DFT results

tetragonal BFeY (P4/nmm) | PBEsol | bulk modulus B 73 GPa
orthorhombic BNi₂Pt (Cmcm) | PET-OMat-S (machine-learned potential) | bulk modulus B 221 GPa
Fe5Ge3 (Im-3m) | PET-OMat-S (machine-learned potential) | bulk modulus B 190 GPa
monoclinic AsGa₃InN₃ (Cm) | MACE-MPA-0 (machine-learned potential) | bulk modulus B 94 GPa
rhombohedral Ag₃Al₂Cu₂ (R3m) | EAM (force field) | bulk modulus B 120 GPa
orthorhombic B₂FeMn (Amm2) | PET-OMat-S (machine-learned potential) | bulk modulus B 232 GPa
hexagonal Al₃IrNbTa (P6₃mc) | PET-OMat-S (machine-learned potential) | bulk modulus B 167 GPa
orthorhombic GaNNb₃ (Cmcm) | PBEsol | bulk modulus B 222 GPa
hexagonal Au₃BaPt₂ (P6/mmm) | HSE06 | bulk modulus B 114 GPa
monoclinic Ga₂InS₂Se (Cm) | PET-OMat-S+D3(BJ) (machine-learned potential) | bulk modulus B 25 GPa
orthorhombic cobalt tellurite (Pnma) | MACE-MPA-0 (machine-learned potential) (remark: not the ground state) | bulk modulus B 93 GPa
monoclinic Mn₂NiRhSe₈ (C2/m) | rVV10 (remark: not the ground state) | bulk modulus B 49 GPa
tetragonal Cd₂Pd₃Pt (P4/mmm) | r²SCAN | bulk modulus B 154 GPa
Ge5Si (P21/m) | PET-MAD-S 1.6 (machine-learned potential) | bulk modulus B 67 GPa
cubic AlFeRuTi (F4̄3m) | MACE-MPA-0 (machine-learned potential) | bulk modulus B 197 GPa
Ni2CuSn (Pmmm) | PBEsol | bulk modulus B 171 GPa
Sn2Te2Se (R-3m) | rVV10 | bulk modulus B 38 GPa
orthorhombic Al₂Co₅Nb₄Ni (Amm2) | PBEsol | bulk modulus B 221 GPa
delafossite CuInO2 (R-3m) | r²SCAN | bulk modulus B 140 GPa
monoclinic AgAuCuIn₃ (C2/m) | MACE-MPA-0 (machine-learned potential) | bulk modulus B 62 GPa
Fe4CoPt3 (I4/mmm) | PET-OMat-S (machine-learned potential) | bulk modulus B 182 GPa
orthorhombic HKSn (Ama2) | PET-OMat-S+D3(BJ) (machine-learned potential) | bulk modulus B 16 GPa
monoclinic Al₂Ga₂Pd₂Sc₃ (Pm) | SevenNet-0 (machine-learned potential) | bulk modulus B 97 GPa
NiCuAl2 (Fm-3m) | PET-OMat-S (machine-learned potential) | bulk modulus B 140 GPa
trigonal BHf₄In₂N (P3̄m1) | PBEsol | bulk modulus B 131 GPa
Fe5Co (P2/m) | MACE-MPA-0 (machine-learned potential) | bulk modulus B 218 GPa
monoclinic Al₂Co₃NiPtTi₃ (Cm) | PET-OMat-S (machine-learned potential) | bulk modulus B 161 GPa
Co5Pt2Ni (R3m) | EAM (force field) | bulk modulus B 186 GPa
Cs2Ca2PAs (P4mm) | SevenNet-l3i5 (machine-learned potential) | bulk modulus B 15 GPa
monoclinic Be₂Hg₃Te₁₀Zn₅ (Pm) | PET-OMAD-S (machine-learned potential) | bulk modulus B 48 GPa
monoclinic Al₃As₂PS₃Zn₃ (Cm) | r²SCAN | bulk modulus B 78 GPa
CaMg2Zn9 (C2/m) | PBEsol (remark: doubtful: it relaxed to a cell whose proportions differ from the given one's by over 8%) | bulk modulus B 74 GPa